Computed values

Si (silicon), (Ga$_{\mathrm{Si}}$–Bi$_{\mathrm{Si}}$) defect complex, most stable geometry for each charge state
functional: HSE06
relaxation volume in charge state 0: 18.0 Å³
dE_f/dε for biaxial strain in the (001) plane, tension positive, q = 0: -138 meV/%
rate of change of the formation energy with uniaxial-stress tensile strain along [110], q = 0, lowest value over orientations: -66 meV/%
strain derivative of the defect formation energy for uniaxial stress along [110] (tensile strain positive), charge state 0, maximum over defect orientations: -63 meV/%

zinc blende boron arsenide, Hf$_{\mathrm{i}}$, at the global minimum of its migration energy profile
functional: r2SCAN
remark: not checked against measurements
relaxation volume for q = +2, E$_{F}$ at the VBM: 27.9 Å³
defect relaxation volume in charge state +2 at E$_{F}$ = E$_{CBM}$: 25.7 Å³

A-type lanthanum oxide, (Vac$_{\mathrm{La}}$–Zr$_{\mathrm{La}}$) defect complex, most stable geometry for each charge state
functional: r2SCAN
remark: not checked against measurements
relaxation volume for q = -2, E$_{F}$ at the VBM: 0.5 Å³
defect relaxation volume in charge state -2 at E$_{F}$ = E$_{CBM}$: -0.1 Å³
rate of change of the formation energy with equibiaxial tensile strain in (001), charge -2, Fermi level at the top of the valence band: -77 meV/%
rate of change of the formation energy with uniaxial-stress tensile strain along [100], q = -2, Fermi energy at the valence band edge, lowest value over orientations: -21 meV/%
maximum strain derivative of the defect formation energy over orientations, uniaxial tension along [100], charge state -2, Fermi level at the VBM: -4 meV/%

GaAs (gallium arsenide), Au$_{\mathrm{Ga}}$, most stable geometry for each charge state
functional: HSE06
relaxation volume for q = -1, E$_{F}$ at the VBM: 4.1 Å³
defect relaxation volume in charge state -1 at E$_{F}$ = E$_{CBM}$: -14.7 Å³
biaxial strain coefficient of the defect formation energy ((001) plane, tensile positive), lowest value over all orientations, charge state -1, Fermi energy at the valence-band edge: -89 meV/%
largest (most positive) strain derivative of the formation energy among defect orientations, (001) biaxial tension, charge state -1, Fermi level at the valence band maximum: 13 meV/%
rate of change of the formation energy with uniaxial-stress tensile strain along [110], q = -1, Fermi energy at the valence band edge, lowest value over orientations: -43 meV/%
maximum strain derivative of the defect formation energy over orientations, uniaxial tension along [110], charge state -1, Fermi level at the VBM: 6 meV/%

BN (space group F-43m), Si on B's site next to a vacancy of N, in its lowest form at each charge
functional: r2SCAN
remark: not checked against measurements
relaxation volume for q = +1, E$_{F}$ at the VBM: 3.8 Å³
defect relaxation volume in charge state +1 at E$_{F}$ = E$_{CBM}$: 4.3 Å³
biaxial strain coefficient of the defect formation energy ((001) plane, tensile positive), lowest value over all orientations, charge state +1, Fermi energy at the valence-band edge: -206 meV/%
largest (most positive) strain derivative of the formation energy among defect orientations, (001) biaxial tension, charge state +1, Fermi level at the valence band maximum: -116 meV/%
rate of change of the formation energy with uniaxial-stress tensile strain along [110], q = +1, Fermi energy at the valence band edge, lowest value over orientations: -184 meV/%
maximum strain derivative of the defect formation energy over orientations, uniaxial tension along [110], charge state +1, Fermi level at the VBM: 18 meV/%

ZnO (zinc oxide), (Na$_{\mathrm{Zn}}$–Li$_{\mathrm{Zn}}$) defect complex, most stable geometry for each charge state
functional: DD-r²SCAN
remark: not checked against measurements
relaxation volume for q = -1, E$_{F}$ at the VBM: 3.2 Å³
defect relaxation volume in charge state -1 at E$_{F}$ = E$_{CBM}$: 0.7 Å³
rate of change of the formation energy with equibiaxial tensile strain in (001), charge -1, Fermi level at the top of the valence band: -25 meV/%
rate of change of the formation energy with uniaxial-stress tensile strain along [100], q = -1, Fermi energy at the valence band edge, lowest value over orientations: -12 meV/%
maximum strain derivative of the defect formation energy over orientations, uniaxial tension along [100], charge state -1, Fermi level at the VBM: 2 meV/%

ZrSiO4 (space group I41/amd), Al on Si's site next to a vacancy of O, in its lowest form at each charge
functional: DD-r²SCAN
remark: not checked against measurements
relaxation volume for q = +1, E$_{F}$ at the VBM: 3.3 Å³
defect relaxation volume in charge state +1 at E$_{F}$ = E$_{CBM}$: 7.6 Å³
rate of change of the formation energy with equibiaxial tensile strain in (001), charge +1, Fermi level at the top of the valence band: -51 meV/%
rate of change of the formation energy with uniaxial-stress tensile strain along [100], q = +1, Fermi energy at the valence band edge, lowest value over orientations: -97 meV/%
maximum strain derivative of the defect formation energy over orientations, uniaxial tension along [100], charge state +1, Fermi level at the VBM: 49 meV/%

TiAlN$_{2}$ (space group I4$_{1}$/amd, #141), C$_{\mathrm{i}}$, most stable site: C substituting for N with the N atom pushed out, C with 1 N neighbours, N atoms relaxed off their lattice sites
functional: r2SCAN
remark: rough, from a coarse k-mesh
Ω$_{rel}$: 12.2 Å³

rock salt zirconium nitride (space group Fm$\bar{3}$m, #225), (Vac$_{\mathrm{Zr}}$–Pt$_{\mathrm{Zr}}$) defect complex, at the global minimum of its migration energy profile
functional: r2SCAN
remark: not checked against measurements
Ω$_{rel}$: 3.0 Å³

alpha-alumina (space group R$\bar{3}$c, #167), (Zn$_{\mathrm{Al}}$–Cl$_{\mathrm{O}}$) defect complex, most stable geometry for each charge state
functional: HSE06
remark: not checked against measurements
relaxation volume in charge state 0: 16.1 Å³
dE_f/dε for biaxial strain in the (001) plane, tension positive, q = 0: -418 meV/%
rate of change of the formation energy with uniaxial-stress tensile strain along [100], q = 0, lowest value over orientations: -160 meV/%
strain derivative of the defect formation energy for uniaxial stress along [100] (tensile strain positive), charge state 0, maximum over defect orientations: -126 meV/%

CoAl (space group Pm-3m), interstitial Br, most stable site, Br next to 4 Co and 2 Al
functional: r2SCAN
remark: run without spin, though r2SCAN would give the crystal moments; rough, from a coarse k-mesh
Ω$_{rel}$: 32.1 Å³

NbAl$_{3}$ (niobium trialuminide) (space group I4/mmm, #139), one N atom captured by the Al monovacancy, lowest-energy Al site, N coordinated by 3 Al and 2 Nb
functional: r2SCAN
remark: rough, from a coarse k-mesh
Ω$_{rel}$: 2.4 Å³

4H-silicon carbide (space group P6$_{3}$mc, #186), (Vac$_{\mathrm{Si}}$–Vac$_{\mathrm{C}}$) defect complex, most stable geometry for each charge state
functional: DD-r²SCAN
remark: the spin is unsure; not checked against measurements
relaxation volume in charge state 0: -1.2 Å³
dE_f/dε for biaxial strain in the (001) plane, tension positive, q = 0: 7 meV/%
rate of change of the formation energy with uniaxial-stress tensile strain along [100], q = 0, lowest value over orientations: -25 meV/%
strain derivative of the defect formation energy for uniaxial stress along [100] (tensile strain positive), charge state 0, maximum over defect orientations: 58 meV/%

cubic diamond (carbon), (Si$_{\mathrm{C}}$–Mg$_{\mathrm{C}}$) defect complex, most stable geometry for each charge state
functional: HSE06
relaxation volume for q = -1, E$_{F}$ at the VBM: 16.5 Å³
defect relaxation volume in charge state -1 at E$_{F}$ = E$_{CBM}$: 15.7 Å³
biaxial strain coefficient of the defect formation energy ((001) plane, tensile positive), lowest value over all orientations, charge state -1, Fermi energy at the valence-band edge: -885 meV/%
largest (most positive) strain derivative of the formation energy among defect orientations, (001) biaxial tension, charge state -1, Fermi level at the valence band maximum: -795 meV/%
rate of change of the formation energy with uniaxial-stress tensile strain along [110], q = -1, Fermi energy at the valence band edge, lowest value over orientations: -503 meV/%
maximum strain derivative of the defect formation energy over orientations, uniaxial tension along [110], charge state -1, Fermi level at the VBM: -284 meV/%

AlN (aluminum nitride), (Hf$_{\mathrm{Al}}$–Hf$_{\mathrm{Al}}$) defect complex, most stable geometry for each charge state
functional: r2SCAN
remark: not checked against measurements
relaxation volume for q = -1, E$_{F}$ at the VBM: 20.3 Å³
defect relaxation volume in charge state -1 at E$_{F}$ = E$_{CBM}$: 13.6 Å³
rate of change of the formation energy with equibiaxial tensile strain in (001), charge -1, Fermi level at the top of the valence band: -588 meV/%
rate of change of the formation energy with uniaxial-stress tensile strain along [100], q = -1, Fermi energy at the valence band edge, lowest value over orientations: -218 meV/%
maximum strain derivative of the defect formation energy over orientations, uniaxial tension along [100], charge state -1, Fermi level at the VBM: -193 meV/%

ordered Hf$_{0.5}$Zr$_{0.5}$O$_{2}$ (space group Pc, #7), (Sc$_{\mathrm{Hf}}$–C$_{\mathrm{O}}$) defect complex, alloy with ordered site occupancies, energetically preferred defect structure taken separately for each charge
functional: HSE06
remark: not checked against measurements
relaxation volume for q = -1, E$_{F}$ at the VBM: 6.9 Å³
defect relaxation volume in charge state -1 at E$_{F}$ = E$_{CBM}$: 5.2 Å³
rate of change of the formation energy with equibiaxial tensile strain in (001), charge -1, Fermi level at the top of the valence band: -72 meV/%
slope of defect formation energy vs. tensile strain, uniaxial stress along [100], charge -1, Fermi level at the valence band edge: 79 meV/%

rhombohedral lanthanum aluminate, Sc$_{\mathrm{Al}}$, most stable geometry for each charge state
functional: HSEsol
remark: rough, as the host's stress is far from linear; not checked against measurements
relaxation volume in charge state 0: 12.2 Å³
dE_f/dε for biaxial strain in the (001) plane, tension positive, q = 0: -270 meV/%
strain derivative of the defect formation energy under uniaxial tension along [100], charge state 0: -50 meV/%

wurtzite beryllium oxide (space group P6$_{3}$mc, #186), (Li$_{\mathrm{Be}}$–Li$_{\mathrm{Be}}$) defect complex, most stable geometry for each charge state
functional: HSE06
remark: not checked against measurements
relaxation volume in charge state 0: 11.5 Å³
dE_f/dε for biaxial strain in the (001) plane, tension positive, q = 0: -213 meV/%
rate of change of the formation energy with uniaxial-stress tensile strain along [100], q = 0, lowest value over orientations: -155 meV/%
strain derivative of the defect formation energy for uniaxial stress along [100] (tensile strain positive), charge state 0, maximum over defect orientations: 35 meV/%

alpha-quartz SiO2 (space group P3221), N on O's site next to Sn on Si's site, in its lowest form at each charge
functional: HSE06
remark: not checked against measurements
relaxation volume for q = -1, E$_{F}$ at the VBM: 17.4 Å³
defect relaxation volume in charge state -1 at E$_{F}$ = E$_{CBM}$: 0.6 Å³
rate of change of the formation energy with equibiaxial tensile strain in (001), charge -1, Fermi level at the top of the valence band: -78 meV/%
rate of change of the formation energy with uniaxial-stress tensile strain along [100], q = -1, Fermi energy at the valence band edge, lowest value over orientations: -63 meV/%
maximum strain derivative of the defect formation energy over orientations, uniaxial tension along [100], charge state -1, Fermi level at the VBM: 0 meV/%

Ti$_{5}$Si$_{3}$ (pentatitanium trisilicide) (space group P6$_{3}$/mcm, #193), Br$_{\mathrm{i}}$, lowest-energy site, Br coordinated by 6 Ti
functional: r2SCAN
remark: rough, from a coarse k-mesh
Ω$_{rel}$: 15.4 Å³

cubic yttrium oxide, (Ge$_{\mathrm{Y}}$–Al$_{\mathrm{Y}}$) defect complex, most stable geometry for each charge state
functional: DD-r²SCAN
remark: not checked against measurements
relaxation volume for q = -1, E$_{F}$ at the VBM: -7.7 Å³
defect relaxation volume in charge state -1 at E$_{F}$ = E$_{CBM}$: -12.4 Å³
biaxial strain coefficient of the defect formation energy ((001) plane, tensile positive), lowest value over all orientations, charge state -1, Fermi energy at the valence-band edge: 43 meV/%
largest (most positive) strain derivative of the formation energy among defect orientations, (001) biaxial tension, charge state -1, Fermi level at the valence band maximum: 102 meV/%
rate of change of the formation energy with uniaxial-stress tensile strain along [110], q = -1, Fermi energy at the valence band edge, lowest value over orientations: 1 meV/%
maximum strain derivative of the defect formation energy over orientations, uniaxial tension along [110], charge state -1, Fermi level at the VBM: 64 meV/%

MgO (magnesium oxide), (Na$_{\mathrm{Mg}}$–Na$_{\mathrm{Mg}}$) defect complex, most stable geometry for each charge state
functional: HSEsol
remark: the pair may not be bound; not checked against measurements
relaxation volume for q = -2, E$_{F}$ at the VBM: 12.1 Å³
defect relaxation volume in charge state -2 at E$_{F}$ = E$_{CBM}$: -8.2 Å³
biaxial strain coefficient of the defect formation energy ((001) plane, tensile positive), lowest value over all orientations, charge state -2, Fermi energy at the valence-band edge: -187 meV/%
largest (most positive) strain derivative of the formation energy among defect orientations, (001) biaxial tension, charge state -2, Fermi level at the valence band maximum: -180 meV/%
rate of change of the formation energy with uniaxial-stress tensile strain along [110], q = -2, Fermi energy at the valence band edge, lowest value over orientations: -97 meV/%
maximum strain derivative of the defect formation energy over orientations, uniaxial tension along [110], charge state -2, Fermi level at the VBM: -77 meV/%

diamond-cubic Ge (space group Fd-3m), S on Ge's site next to Sn on Ge's site, in its lowest form at each charge
functional: DD-r²SCAN
relaxation volume in charge state 0: 13.0 Å³
lower bound over defect orientations of the formation energy change per unit tensile biaxial strain in the (001) plane, defect charge 0: -92 meV/%
largest (most positive or least negative) strain derivative of the formation energy among defect orientations, (001) biaxial tension, q = 0: -50 meV/%
rate of change of the formation energy with uniaxial-stress tensile strain along [110], q = 0, lowest value over orientations: -94 meV/%
strain derivative of the defect formation energy for uniaxial stress along [110] (tensile strain positive), charge state 0, maximum over defect orientations: 4 meV/%

monoclinic ZrO2 (space group P21/c), Mg on Zr's site next to N on O's site, in its lowest form at each charge
functional: r2SCAN
remark: not checked against measurements
relaxation volume for q = +1, E$_{F}$ at the VBM: 2.8 Å³
defect relaxation volume in charge state +1 at E$_{F}$ = E$_{CBM}$: 2.9 Å³
rate of change of the formation energy with equibiaxial tensile strain in (001), charge +1, Fermi level at the top of the valence band: -105 meV/%
slope of defect formation energy vs. tensile strain, uniaxial stress along [100], charge +1, Fermi level at the valence band edge: -73 meV/%